First-principles data

| compound | symmetry | case | functional | remark | result |
|---|---|---|---|---|---|
| Rh(CH$_{3}$)(PF$_{3}$)$_{2}$* fragmentation step giving Rh(PF$_{3}$)$_{2}$* + CH$_{3}$* on an Rh(211) slab | - | - | r2SCAN+rVV10//rev-vdW-DF2 | this method puts whole depositions too far uphill; the slab's lower magnetic state isn't used | reaction energy (each species adsorbed separately) -0.65 eV |
| 4H-SiC(0001) surface with each topmost Si atom capped by one H atom | - | surface Si atom (bonded to 3 C, and to C of the adsorbate; level with the adsorbate-free surface's top heavy atom) beside reacted CF2 (turned into CHF2 (with H from the slab, on Si)), adsorbed at an areal density of 1.02/nm² | PBEsol ΔSCF on r2SCAN+rVV10 geometries | other products may be lower | core-level Si 2p3/2 binding energy (from the vacuum level of the adsorbate-free surface, calibrated to one measured line) 105.61 eV; core-level Si 2p3/2 binding-energy shift (relative to the substrate's own line) 0.03 eV |
| the reaction AlClI* → AlI* + Cl* on Al-terminated Al3Ta(110) | - | - | harmonic transition-state theory on r2SCAN+rVV10//rev-vdW-DF2 | the same calculation in rev-vdW-DF2 missed its lab check on barriers | log10 of the forward rate constant in s⁻¹ (200 °C) 5.9; log10 of the forward rate constant in s⁻¹ (300 °C) 7.0; log10 of the forward rate constant in s⁻¹ (400 °C) 7.8 |
| ($\bar{1}$11) face of bare monoclinic HfO$_{2}$ | - | ordered monolayer of the thiol C2H6S (R-SH → RS* + H*, R = ethyl, H* on a surface anion), 2-molecule cell, 4.58 molecules/nm² | rev-vdW-DF2 | this kind of calculation missed its lab check; protons moved, so the layer isn't quite the equation's product | monolayer thickness (from the uncoated surface's top atom to the molecules', not counting H) 3.8 Å |
| gas-phase reaction SeH(OtBu) → SeH(OH) + Me2C=CH2 | - | - | transition-state theory on ωB97M(2)//PBE0-D3(BJ) | not checked against measurements | log10 of the high-pressure rate constant in s⁻¹ (200 °C) -11.3; log10 of the high-pressure rate constant in s⁻¹ (300 °C) -6.9; log10 of the high-pressure rate constant in s⁻¹ (400 °C) -3.7 |
| Ta$_{2}$N | P$\bar{3}$1m | Li solute, chemical-potential range limited by precipitation of the pure elements or by vacancies forming spontaneously, without other compounds as competing phases | r²SCAN | not checked against measurements | equilibrium activation energy of diffusion as an interstitial, from its most stable site (Ta-rich) 4.91 eV; equilibrium activation energy of diffusion as an interstitial, from its most stable site (N-rich) 6.46 eV |
| CH$_{3}$CO(ads) on Pt(111) | - | - | r2SCAN+rVV10//rev-vdW-DF2 | the same calculation in rev-vdW-DF2 missed its lab check | formation energy (against CH4(g), H2O(g) and H2(g)) 1.61 eV |
| free pair of neutral sodium and manganese atoms | - | lowest electronic state found, unrestricted calculation | scalar-relativistic r2SCAN | - | expectation value of S² (0.15 Å apart) 2.02; expectation value of S² (0.2 Å apart) 2.01; expectation value of S² (0.25 Å apart) 2.01; expectation value of S² (0.3 Å apart) 2.01; expectation value of S² (0.35 Å apart) 2.04; expectation value of S² (0.4 Å apart) 2.05 |
| Si-I | - | V$_\text{Si}$–H$_\text{i}$, charge -1, spin 1, about C3v symmetry, nucleus: Si with 4 Si at 2.36 to 2.37 Å, 2.37 Å from the atom with the most spin, mean of 6 alike | HSE | the ground state is unsure; the isotropic part lacks core polarization | principal ²⁹Si hyperfine value (smallest in size) -8.20 MHz; principal ²⁹Si hyperfine value (middle in size) -9.06 MHz; principal ²⁹Si hyperfine value (largest in size) -15.3 MHz |
| w-GaN | - | (0001) thin film under +3% epitaxial strain, equal biaxial, single domain | LDA | not checked against measurements | elastic constant C11 313 GPa; elastic constant C12 91 GPa; elastic constant C13 87 GPa; elastic constant C33 347 GPa; elastic constant C44 100 GPa |
| reaction TiCp(NH)Cl* → TiCpCl* + NH* on N/Ti-terminated TiN(100) | - | - | harmonic transition-state theory on r2SCAN+rVV10//rev-vdW-DF2 | the same calculation in rev-vdW-DF2 missed its lab check on barriers | log10 of the forward rate constant in s⁻¹ (200 °C) -12.2; log10 of the forward rate constant in s⁻¹ (300 °C) -7.8; log10 of the forward rate constant in s⁻¹ (400 °C) -4.7; log10 of the backward rate constant in s⁻¹ (300 °C, per site at unit coverages) 7.3 |
| S solute at the bcc Mo Σ7 (321)[$\bar{1}$11] STGB | - | interstitial solute, areal density 2.69 nm⁻² | PBEsol + Landauer transport | the same calculation in r2SCAN missed its lab check on pure metals' clean boundaries; may not be converged | specific resistance added to the clean boundary's 0.239 fΩ m²; specific resistance 0.977 fΩ m²; mean electron reflection probability 54.6 %; Landauer conductance per area 0.5588 ×10¹⁵ S/m² |
| bixbyite In$_{2}$O$_{3}$ | - | Bi$_\text{In}$, on In bonded to 6 O at 2.19 Å on average, magnetization 1 μB per cell at charge +1 and 0 μB per cell at charge 0 | DD-r2SCAN | such values missed their lab check | relaxation energy (charge +1, from the geometry of charge 0) 0.81 eV; Huang Rhys factor (charge +1, from the geometry of charge 0) 15; effective phonon energy (charge +1, along the +1/0 configuration coordinate) 50 meV; relaxation energy (charge 0, from the geometry of charge +1) 0.81 eV; Huang Rhys factor (charge 0, from the geometry of charge +1) 15; effective phonon energy (charge 0, along the +1/0 configuration coordinate) 49 meV |
| adsorbate-free W(110) | - | surface W atom (bonded to 10 W, and to C of the adsorbate; level with the adsorbate-free surface's top heavy atom; one of 2 alike) beside reacted InMe3 (split into CH3In (on W) and 2 × CH3 (on W)), adsorbed at an areal density of 0.88/nm² | r2SCAN ΔSCF on r2SCAN+rVV10 geometries | its lab check passed, but had no case like this; other products may be lower | core-level W 4f7/2 binding energy (from the Fermi level, calibrated to one measured line) 31.19 eV; core-level W 4f7/2 binding-energy shift (relative to the substrate's own line) -0.20 eV; initial-state part of the W 4f7/2 shift (relative to the substrate's own line) -0.06 eV; final-state (screening) part of the W 4f7/2 shift (relative to the substrate's own line) -0.14 eV |
| ZnInGaO$_{4}$ | R3m | Sb$_\text{In}$, ordered model, q = +2, n$_{def}$ = 1×10²⁰ cm⁻³, without phonon-carrier scattering | PBEsol (partly with r2SCAN force constants) + T-matrix and Boltzmann transport | the same calculation in r2SCAN missed its lab check on dopants that give free carriers; the real, disordered material conducts heat much less well | mean phonon-defect scattering rate from the mass change alone (0.5 THz) 6.1e-05 ns⁻¹; mean phonon-defect scattering rate from the mass change alone (1 THz) 0.00099 ns⁻¹; mean phonon-defect scattering rate from the mass change alone (1.5 THz) 0.0062 ns⁻¹; mean phonon-defect scattering rate from the mass change alone (2 THz) 0.023 ns⁻¹; mean phonon-defect scattering rate from the mass change alone (3 THz) 0.59 ns⁻¹; mean phonon-defect scattering rate from the mass change alone (4 THz) 0.48 ns⁻¹ |
| O vacancy with added H near the interface of SiO2 on the polar faces of GaN | - | a-SiO$_{2}$/GaN(0001) Ga-face, interface 1, 0.7 Å into the a-SiO$_{2}$ | HISS | one site in one model; not checked against measurements | binding energy (positive if bound) relative to a free H atom (charge +1 before and after) 3.82 eV; binding energy (positive if bound) relative to a free H atom (charge 0 before and after) 2.47 eV; binding energy (positive if bound) relative to a free H atom (Fermi level at mid-gap of GaN) 3.34 eV |
| Al_Hf–V_O pair at the 180° domain wall lying in the (010) plane of the polar o-phase (Pca2₁) of HfO$_{2}$ | - | with the tetragonal pattern reversed and the polar layers in register, which is locally Pbca, charge +1, defect at (0, 0, 0) and (0.25, -0.25, -0.25) of the non-polar parent's cell, 3-fold O site, one defect per 53 Å² of wall, wall moving with oxygen staying in its cation tetrahedron | r2SCAN on r2SCAN+rVV10 geometries | not checked against measurements | barrier for the same area of wall without the defect 2.063 eV |
| CF$_{3}$ on (1×1)-H/Ru(0001), H at fcc sites | - | adsorbed without dissociation, 0.99/nm² | r2SCAN+rVV10 | at best metastable, as a reacted form is lower in r2SCAN+rVV10 | deformation energy of the surface 0.50 eV; deformation energy of the adsorbate 0.26 eV; interaction energy of the deformed adsorbate and surface -2.20 eV; nonlocal dispersion term of the adsorption energy -0.26 eV; zero-point energy change on adsorption 0.03 eV; highest harmonic wavenumber of the adsorbate 1047 cm-1 |
| the aqueous cleavage of the Si-C bond of Si(CH2SiH3)2F-CH2SiH3 (a cluster model of SiC or SiCO) by F⁻ | - | 3 further explicit waters, etchant at 1 mol/L, associative path | ωB97M-V/SMD//B3LYP-D4 | this method missed its lab check; the change with temperature is unreliable | Gibbs energy barrier at 80 °C (largest rise from the reactants or any minimum reached first) 168.8 kJ/mol; log10 of the Eyring rate per bond in s⁻¹ (80 °C, 1 mol/L of etchant) -12.1 |
| amorphous phase of In-Ga-Zn-O with 1:3:6 cation stoichiometry | - | O atom (neighbours Ga at 1.89 Å (which has 5 O), Zn at 1.98 Å (4 O), In at 2.11 Å (6 O), Zn at 2.48 Å (6 O)), non-defective cell, melt-quench realization 4, spectrum broadened by 1 eV, photon energies calibrated using the experimental ZnO peak | r2SCAN with a full core hole | such values missed their lab check; a learned potential made the glass | onset of the O K-edge absorption (where the cross-section reaches 0.25 Mb) 532.40 eV; centroid of the O K-edge absorption (over 528 to 548 eV) 538.40 eV; peak energy of the O K-edge absorption (1st of 3 peaks) 534.3 eV; peak energy of the O K-edge absorption (2nd of 3 peaks) 537.1 eV; peak energy of the O K-edge absorption (3rd of 3 peaks) 540.8 eV |
| gas-phase reaction MoF3(OH)2 → MoF3(OH) + OH | - | - | PBE0-D3(BJ) | not checked against measurements | bond dissociation enthalpy at 298 K 331.6 kJ/mol; reaction entropy at 298 K and 1 bar 175 J/(mol K) |
| bare Ir(111) | - | surface Ir atom (bonded to 9 Ir, and to N and Hf of the adsorbate; 0.2 Å above the adsorbate-free surface's top heavy atom; one of 2 alike) beside the adsorbed product of the step Hf(NMe2)4 → Hf(NMe2)3* + NMe2*, coverage 0.98 per nm² | r2SCAN ΔSCF on r2SCAN+rVV10 geometries | its lab check passed, but had no case like this; the product may have lower forms | core-level Ir 4f7/2 binding energy (from the Fermi level, calibrated to one measured line) 60.64 eV; core-level Ir 4f7/2 binding-energy shift (relative to the substrate's own line) -0.17 eV; initial-state part of the Ir 4f7/2 shift (relative to the substrate's own line) -0.27 eV; final-state (screening) part of the Ir 4f7/2 shift (relative to the substrate's own line) 0.10 eV |
| amorphous Si3N4 with 4.3 NH2 and 4.3 NH per nm² | - | HfCl4 adsorbed on a full inhibitor layer of butylamine (bound by BuNH2 → C4H11N*; 1.7 per nm²), 1.16 nm² cell | transition-state theory on optB88-vdW//r2SCAN+rVV10 | not checked against measurements; one patch of a glass that a learned potential made; the slab has a lower form; with estimated vibrations | Arrhenius activation energy of molecular desorption (250 °C) 2.37 eV; log10 of the rate constant of molecular desorption in s⁻¹ (150 °C) -9.4; log10 of the rate constant of molecular desorption in s⁻¹ (250 °C) -4.0; log10 of the rate constant of molecular desorption in s⁻¹ (350 °C) -0.3 |
| germanium-doped rocksalt AlN, dopant site fraction 6.25%, compensating cation-vacancy site fraction 2.08% | - | 0 GPa, Al$_{44}$Ge$_{3}$N$_{48}$ quasirandom supercell, single configuration | r²SCAN | not checked against measurements | lattice constant a 4.048 Å |